Task: estimate the r2SCAN meta-GGA result for BiInO8Ta2 [P-1].
Answer: mean high-frequency relative permittivity 5.249 and long-wavelength index of refraction (isotropic average) 2.291

Q: What does DFT (PBEsol) give for BF4Ga [I-42m]?
A: The electron effective mass is 0.84 m_0.